Simulation summary

pre-reactive complex of the abstraction ScBr3 + SiCl3 → ScBr2 + SiBrCl3 in the gas phase, spin doublet; r²SCAN-D4//ωB97X-D3(BJ) (remark: not checked against measurements); enthalpy minus the summed enthalpies of the isolated reactants, all at 298 K -70.1 kJ/mol
CH3CH2O on Me-amd-precovered Rh(111) (2.5 Me-amd/nm²), 1.57 nm² cell, Me-amd: N,N'-dimethylacetamidinate; r²SCAN+rVV10//rev-vdW-DF2 (remark: the same calculation in rev-vdW-DF2 missed its lab check on clean surfaces; the slab's lower magnetic state isn't used; the clean surface's cell may differ in width); adsorption energy difference from the bare surface (positive if weaker) 0.04 eV
OC(O)CHC(O)O* + O* -> OC(O)CC(O)O* + OH* on Pt (111); non-spin-polarized r²SCAN+rVV10//rev-vdW-DF2 in VASP (remark: the same calculation in rev-vdW-DF2 missed its lab check; these minima needn't be the lowest); forward E_b with the local minimum just ahead of the TS on the path as initial state 1.077 eV; reverse reaction barrier, E_b,rev, from the minimum reached by downhill relaxation from the TS to the product side 1.406 eV
unfunctionalized (0001) face of hexagonal La2O3, F atom (in F4S; bonded to S, and to La of the surface; F-S 1.85 Å, F-surface La 2.73 Å) of reacted SF6 (split into F4S (on La) and 2 × F (on La)), surface concentration Γ = 0.83 nm⁻²; r²SCAN ΔSCF on r²SCAN+rVV10 geometries (remark: not checked against measurements; other products may be lower); ΔBE_initial(F 1s) vs. F bonded to S in SF6(g) -2.56 eV
gas-phase ligand exchange between Zr(CH3)F3 and Al(CH3)3 to form Zr(CH3)2F2 and Al(CH3)2F; ωB97X-D3(BJ); ΔS_r(T = 298 K, P = 1 bar) 22.4 J/(mol K); ΔZPE_rxn -2.3 kJ/mol
GaN(0001), with three Cl for every four top Ga atoms, ligand transfer Cl* + H(Me2amd) → Me2amd* + HCl (Me2amd = N,N'-dimethylacetamidinate), which hands Me2amd to a top Ga atom (originally bonded to 3 N and 2 Cl), 1.05 nm² cell; HSE06-D3(BJ)//r²SCAN+rVV10 (remark: not checked against measurements; includes a rearrangement after desorption; the polar slab has an unscreened field); E_des(product) -0.28 eV
monoclinic Ga2O3, vacancy–Mg defect pair (VGa–MgGa), Ga sites: CN = 4 to O, d_avg = 1.84 Å, and CN = 6 to O, d_avg = 2.00 Å, M = 2 μB (q = -2), 1 μB (q = -3), metastable at q = -3; DD-r²SCAN (remark: the pair isn't bound at some charges; its two charges lie on unlike sites); mass-weighted displacement ΔQ between charge states -2 and -3 2.43 amu^½ Å; maximum displacement of any atom between the q = -2 and q = -3 geometries 0.17 angstrom
luzonite Ga3AlAs4 (space group P-43m), Ti substitutional on Ga (TiGa), ordered alloy; r²SCAN with HSE06 band edges (remark: such peaks were too low in GaN; this method missed its lab check on levels); luminescence band maximum for radiative capture of an electron by the defect with charge +1 0.93 eV
As_Si at the coincidence interface of Pnma NiSi(010) and WC-type TaN(0001) terminated by Ta, 1.42 nm² of interface per solute atom, surface cell ratio 5:19, relative rotation 7.4°, residual TaN strain 3.5% / -3%; r²SCAN (remark: not checked against measurements; an idealized interface, with no sites tried inside the TaN; the host has moments that may be an artifact; the conductor would break within itself first); free-surface segregation energy (substitutional, bulk NiSi reference, solute on the NiSi fracture face, negative = binding) -1.43 eV
zircon (ZrSiO4), Ru(i) diffusion, path: the lowest for long-range travel, charge +1; r²SCAN (remark: a change of spin could lower the barrier; a rival form or path lies close; the supercell may bias an open shell's anisotropy; not checked against measurements); migration barrier at a hydrostatic volumetric strain of -1.5% 1.380 eV; migration barrier at a hydrostatic volumetric strain of +1.5% 1.279 eV; hopping barrier for (001) biaxial strain of -2% 1.520 eV; hopping barrier for (001) biaxial strain of +2% 1.104 eV; migration energy at -1% strain under uniaxial stress along [100], most favorable orientation 1.412 eV; migration energy at +1% strain under uniaxial stress along [100], most favorable orientation 1.311 eV
the reaction H2O2* → OOH* + H* on Ir(111) precovered with 2.5 Me-amd per nm², 1.61 nm² cell, Me-amd: N,N'-dimethylacetamidinate; rev-vdW-DF2 (remark: this method missed its lab check on clean surfaces' barriers); E_TS − E_IS, with the adsorbed reactant as initial state 0.42 eV
ordinary Ga–O bond near the interface between the Al2SiO5 film and the GaN(0001) surface, 0.1 Å into the amorphous Al2SiO5 from interface 1, the Ga face, (0001), of GaN against Al2SiO5, total charge 0, reaction: Ga-O + H2 → Ga-H + H-O; r²SCAN+rVV10 (remark: one path at one site in one model; the products have a lower arrangement; not checked against measurements); FS energy referenced to the separated reactants, neutral site and gas-phase H2 1.76 eV
amorphous indium gallium oxide with an atomic In:Ga ratio of 1:5, O atom (bonded to 1 In and 2 Ga; 3.46 Å from the defect) at interstitial H (charge -1; as a hydroxyl; nearest metals Ga at 2.3 Å, Ga at 2.7 Å, Ga at 2.7 Å, Ga at 2.7 Å and In at 2.8 Å); r²SCAN (remark: not checked against measurements; a learned potential made the glass; metals trap two of the electrons, and in HSE06 such forms are almost never as stable as charge +1; includes a lasting rearrangement of the glass; without the cell's charged background, about 0.2 eV higher per unit of positive charge; with the core hole its sign may differ); initial-state oxygen 1s core-electron binding energy minus its mean value in the film without defects -0.08 eV; ΔE_B(O 1s, initial state) with respect to the same site in the defect-free cell 0.07 eV
monoclinic HfO2 (space group P21/c), In–In defect pair (InHf–InHf), defect charge -1, electron spin 1/2, point symmetry ~C1; DD-PBE0 on HSE06 geometries (remark: this charge is never the stable one); summed spin population Σρ(Hf) -0.02 electrons; summed spin population Σρ(In) -0.01 electrons; summed spin population Σρ(O) 1.02 electrons
N2H4* → NH2NH* + H* on Ru(10-15) with 0.6 p-cymene molecules per nm² preadsorbed, 1.69 nm² cell, cymene: p-cymene; r²SCAN+rVV10//rev-vdW-DF2 (remark: the same calculation in rev-vdW-DF2 missed its lab check on clean surfaces' barriers; the search may have missed a lower arrangement of the layer); E_TS − E_IS, with the adsorbed reactant as initial state 0.67 eV; reverse barrier height, E_b,rev, from products at infinite separation on the surface 1.24 eV
interstitial Ir atom in organosilicate glass (SiCOH) with one methyl per three Si atoms, q = +1 e, averaged over the simulation cells; DD-PBE0 on r²SCAN geometries (remark: not checked against measurements; the glass is a bond-switching model; a saddle is unconfirmed; a lower path may be missing; an electronic state is unsure); diffusion barrier for 10 Å of travel starting at the global-minimum site 4.29 eV
amorphous gallium zinc oxide with an atomic Ga:Zn ratio of 5:1, O atom (of a hydroxyl; neighbours Ga at 1.95 Å (which has 4 O), Ga at 1.99 Å (5 O); H at 0.977 Å; 0.98 Å from the defect) at interstitial H (charge +1; as a hydroxyl; nearest metals Ga at 2.5 Å, Ga at 2.5 Å, Zn at 2.6 Å, Zn at 2.9 Å and Ga at 3.1 Å), broadened by 1 eV, energy scale aligned to the experimental peak of ZnO; r²SCAN with a full core hole (remark: such values missed their lab check; a learned potential made the glass); O K-edge absorption threshold (taken at a cross-section of 0.25 Mb) 534.05 eV; centroid energy of the O K-edge absorption spectrum between 528 and 548 eV 539.30 eV; O K-edge NEXAFS peak position (1st of 3) 535.8 eV; hν at the 2nd of 3 O K-edge absorption maxima 537.6 eV; energy position of peak 3 of 3 in the O K-edge absorption spectrum 539.0 eV
Ta3N5 (space group Cmcm), Cd on Ta's site, on the 8f site with 6 N neighbours at a mean 2.09 Å; r²SCAN (remark: this charge state isn't settled); d_min(Cd–N), q = +3 2.12 angstrom; Δr(Cd) from the lattice site, q = +3 0.12 angstrom; d_min(Cd–N), q = 0 2.07 angstrom; Δr(Cd) from the lattice site, q = 0 0.02 angstrom; d_min(Cd–N), q = -3 2.10 angstrom; Δr(Cd) from the lattice site, q = -3 0.17 angstrom
Ga dangling bond back-bonded to three N atoms near the interface of SiO2 on the polar faces of GaN, 0.7 Å into the GaN from interface 1, the Ga face, (0001), of GaN against SiO2, total charge 0, reaction: among the atoms of Ga-H + HF, a step that breaks Ga-O and F-H and forms Ga-F and H-H; HSE06 (remark: one path at one site in one model; the H2 is bound to the site; an end point may not be fully relaxed; not checked against measurements); E_IS − [E(neutral passivated site) + E(HF, gas)] -0.02 eV
beta-Si3N4 (space group P63/m), vacancy–Hf defect pair (VN–HfSi), at the N site with 3 Si neighbors (average distance 1.73 Å), spin moment 0 μB in the +1 charge state and 1 μB in the 0 charge state; r²SCAN; mass-weighted displacement ΔQ between charge states +1 and 0 2.05 amu^½ Å; maximum displacement of any atom between the q = +1 and q = 0 geometries 0.14 angstrom
α-Ga2O3 (R-3c) with Sb on 6.25% of the Ga sites (2.6×10²¹ cm⁻³), periodic array of neutral dopants, at the undoped r2SCAN lattice, no spin-orbit coupling; TASK on r²SCAN geometries (remark: not checked against measurements); theoretical in-gap impurity band centroid above the valence band edge 2.95 eV; theoretical minimum energy E_min of the impurity-derived gap states (vs. VBM) 2.61 eV; theoretical in-gap impurity band top (VBM = 0) 3.01 eV; filling factor of the impurity band within the energy gap 100 %; degree of localisation on Sb of the impurity band in the gap 35 %; weight of the in-gap impurity band on the neighbors of Sb 54 %
near-interfacial O_i defect in an a-ZrO2/a-Al2O3 stack, a-Al2O3 side, 4.9 Å from interface 1, nearest neighbors 2 Al and 1 O (q = +2), 4 Al (q = -2); HSE06 (remark: one site in one model; a metastable level; includes a wider rearrangement of the stack; not converged with the cell's size; this method missed its lab check); ε_vert(-1→-2) − E_VBM(a-ZrO2) 3.72 eV; ionic relaxation energy in charge state -2 after a vertical transition from charge state -1 2.04 eV; ε_vert(-2→-1) − E_VBM(a-ZrO2) 0.26 eV; ionic relaxation energy in charge state -1 after a vertical transition from charge state -2 1.42 eV; mass-weighted displacement ΔQ between charge states -1 and -2 3.1 amu^½ Å
3C-SiC (space group F-43m), vacancy–Al defect pair (VC–AlSi), 3C polytype, charge 0, spin 1/2, about Cs symmetry, nucleus: Si with 4 C at 1.88 to 1.90 Å, 3.04 Å from the atom with the most spin; PBEsol on HSE06 geometries (remark: another electronic state than HSE06's); Voronoi atomic spin population ρ 0.010 electrons
bare tetragonal SrTiO3(001), TiO2-ended, ordered monolayer of the alcohol C4H10O (R-OH → RO* + H*, R = butyl, H* on a surface anion), grafting density 4.95 molecules/nm², 3 per simulation cell; rev-vdW-DF2 (remark: this kind of calculation missed its lab check; such changes were mostly too negative; protons moved, so the layer isn't quite the equation's product); vacuum level shift ΔE_vac on coating, excluding band bending -1.27 eV
Cl elimination from adsorbed Ta(CH3)3Cl2 to adsorbed Ta(CH3)3Cl on Si-terminated TaSi2(10-12) already carrying 7.9 Cl/nm², 1.53 nm² surface supercell; harmonic transition-state theory on RPBE//rev-vdW-DF2 (remark: the layer has a lower arrangement that the search missed; the surface itself rearranges; counts from the reactant's rearranged layer; the top may be too high, as its layer is in a higher form than the reactant's; may include a further rebuilding of the surface; no saddle was found on the path; may be too fast, as any rise to the separated fragments isn't counted); log10 of the reactive uptake coefficient at 300 °C, excluding site blocking by the layer -21.3
Cu at the Ir(111)/N-terminated wurtzite AlN(000-1) coincidence interface, 0.77 nm² of interface per solute atom, surface cell ratio 4:3, relative rotation 30°, residual AlN strain 1% / 1%; PBEsol (remark: the same calculation in r2SCAN missed its lab check; an idealized interface, with no sites tried inside the AlN; the fracture surfaces are metastable); Rice-Wang change in cleavage work per impurity atom (negative when embrittling), impurity left on the Ir side of the cleaved interface -1.29 eV
α-quartz SiO2(0001) carrying 9.7 F per nm², etch step (*O)2SiF2 + Cl2(g) → (*O)SiClF2 + *OCl (Cl2 breaking the Si-O back bond), surface unit cell of 1.44 nm²; RPBE//r²SCAN+rVV10 (remark: not checked against measurements); initial-state adsorption energy E_ads (negative values indicate binding) 0.14 eV; reaction energy with the separated reactants as the zero of energy 2.60 eV; E_rxn at the lowest-energy site found, separated reactants → product 2.71 eV
diamond-cubic Ge, substitutional Rh (RhGe), ground-state structure at each charge state q; HSE06; E(+1/0) - E_VBM 0.32 eV; pressure dependence of the (+1/0) level above E_V, d(E_T − E_V)/dP -2 meV/GPa; pressure coefficient of E_C − ε(+1/0) 53 meV/GPa
isolated Co adatom on clean wurtzite ZnO(10-10); r²SCAN+rVV10 (remark: functionals disagree on its spin); nearest-neighbor O distance at the lowest-energy site 1.88 angstrom; elevation above the unadsorbed surface's outermost atom at the energetically lowest site 1.47 angstrom; Bader charge at the most stable site 0.37 e; magnitude of the Hirshfeld atomic spin population N↑ − N↓ of the adatom at the minimum-energy site 2.73 μB
amorphous In-Ga oxide (In:Ga = 1:1), Ga atom (bonded to 5 O at 1.84 to 2.00 Å), defect-free, quenched sample 5; LAK on r²SCAN geometries (remark: such values missed their lab check; a learned potential made the glass); ⁷¹Ga C_Q 7.7 MHz
C_Si near the interface of 4H-SiC(11-20) capped with nitrided SiO2, 0.9 Å into the 4H-SiC from interface 1, at a site bonded to 1 C + 2 N + 1 O; TASK (remark: one site in one model; one charge is only metastable; the same calculation in HSE06 missed its lab check); Fermi level above the 4H-SiC VBM at which charge states +1 and 0 have equal formation energy -0.16 eV; Fermi level above the 4H-SiC VBM at which charge states 0 and -1 have equal formation energy 2.97 eV; Fermi level above the 4H-SiC VBM at which charge states -1 and -2 have equal formation energy 3.23 eV
C-doped tetragonal (P42/nmc) HfO2 with C on 1.56% of anion sites and charge-compensating O vacancies on 1.56% of O sites, no external stress, supercell composition Hf32CO62; r²SCAN+rVV10 (remark: the tetragonal cell is distorted, and is tetragonal only on average; the atoms moved further after the cell was relaxed, which leaves some stress); density 10.542 g/cm3